First-principles data

## bromine pentafluoride (I4)
r2SCAN meta-GGA results
theoretical minimum direct band gap: 4.36 eV